First-principles data

formula & space group & expt. & method & result \\
\hline
hexagonal strontia & P6$_3$/mmc & SrO (Fm-3m): refractive index = 1.87 (at 589.3 nm, 293 K); SrO (rock-salt, Fm-3m): refractive index = 1.87 (at 589 nm) & r2SCAN shifted to the HSE06 gap & refractive index at 589 nm (E ⊥ c) 1.90; n$_c$(589 nm) 1.91 \\
Y4RuIn & F-43m & - & r2SCAN & ε′(633 nm) 4.4; imaginary dielectric function ε$_2$(633 nm) 18 \\
orthorhombic LaPd$_4$Pt & Cmmm & - & r2SCAN & elastic shear modulus 53.5 GPa; Young's modulus (Y) 143 GPa; lateral contraction ratio ν 0.34; density ρ 11.4 g/cm3; modulus of hydrostatic compression 150 GPa; universal anisotropy index A^U 0.14 \\
orthorhombic Au$_2$GeBi & Pmmn & - & r2SCAN & interband contribution to ε$_2$ at 3 eV 12; interband contribution to ε$_2$ at 5 eV 6.3 \\
tetragonal MnNi$_6$Rh & P4/mmm & - & r2SCAN & unscreened Drude ħω_p 5.83 eV; plasmonic quality factor −ε$_1$/ε$_2$ at 633 nm 0.38; α$_s$ (opaque sample) 31 %; fraction of daylight transmitted by a 10-nm-thick film 18 %; hyperbolic spectral bandwidth Δ(ħω) 0.00 eV; average imaginary part of the interband relative permittivity (800–2500 nm) 43 \\
Zr4NiAg & P4/mcc & - & r2SCAN & occupation n_4d per Zr atom 3.1; occupied Zr 4d band centre relative to E$_F$ -1.43 eV; occupation n_3d per Ni atom 8.8; occupied Ni 3d band centre relative to E$_F$ -2.50 eV; occupation n_4d per Ag atom 9.7; occupied Ag 4d band centre relative to E$_F$ -5.79 eV \\
monoclinic In$_{10}$SnS$_{14}$ & Pm & - & r2SCAN & valence-band separation E$_{v1}$ − E$_{v2}$ 0.07 eV \\
tetragonal BaIn$_6$Ga$_2$ & P4/mmm & - & r2SCAN & occupation n_5p per Ba atom 5.9; occupied Ba 5p band centre relative to E$_F$ -13.90 eV; occupation n_5s per In atom 1.2; occupied In 5s band centre relative to E$_F$ -4.71 eV; occupation n_5p per In atom 1.8; occupied In 5p band centre relative to E$_F$ -3.47 eV \\